Simulation summary

Al₁₆Pt₇Ti₆ (space group Fm3̄m), In-for-Al substitution (13-fold site), 1 in 16 | optB88-vdW | DOS near E_F (about ±0.4 eV) 0.350 states/eV per atom
Zr3CrO (space group Cmcm) | WC | DOS near E_F (about ±0.4 eV) 0.939 states/eV per atom
AgPd₇Se₂ (space group I4/mmm), neutral vacant Se site, 30-atom cell | r2SCAN+D3(BJ)-ATM (remark: doubtful: the average over energy may be far from the value at the Fermi level itself, and can even change the other way) | DOS near E_F (about ±0.4 eV) 0.601 states/eV per atom
InHfMg₂ (space group P4/mmm), Zr-for-Hf substitution, 1 in 8 | r2SCAN+SOC | DOS near E_F (about ±0.4 eV) 0.420 states/eV per atom
Sn₃Pd₃Mg₂ (space group P6₃/mcm) | r2SCAN | DOS near E_F (about ±0.4 eV) 0.320 states/eV per atom
BiLa₃O (space group R3̄m), F-for-O substitution, 1 in 7 | r2SCAN | DOS near E_F (about ±0.4 eV) 1.052 states/eV per atom
Ba3ScFe2O9 (space group P-3m1), neutral Sc-on-Ba antisite (site 2 of 2), 30-atom cell | r2SCAN | DOS near E_F (about ±0.4 eV) 0.110 states/eV per atom | net spin magnetic moment per cell 15 μ_B | largest local magnetic moment (spin contribution) 3.877 μ_B
La₂AsSe (space group Pmmn), Ge-for-As substitution, 1 in 8 | HSE06 | DOS near E_F (about ±0.4 eV) 0.285 states/eV per atom
GaMg₂Ge (space group P2₁/m), neutral vacant Ge site, 32-atom cell | HSE06 | DOS near E_F (about ±0.4 eV) 0.220 states/eV per atom
Fe₄Cr₂Mg₂B₇C (space group Fmmm), close pair | r2SCAN (remark: doubtful: the cells may be in different spin or electronic states, so their differences needn't come from the stated change) | DOS near E_F (about ±0.4 eV) 0.465 states/eV per atom | degree of spin polarisation around E_F 2.49 % | net spin magnetic moment per cell 16.2 μ_B
GaIr₇ (space group Fm3̄m), neutral vacant Ga site, 32-atom cell | HSE06 (remark: doubtful) | DOS near E_F (about ±0.4 eV) 0.539 states/eV per atom
InRh₈Ca₃ (space group Cm), neutral Ca-on-Rh antisite defect (site 4 of 4), 36-atom cell | HSE06 | DOS near E_F (about ±0.4 eV) 0.584 states/eV per atom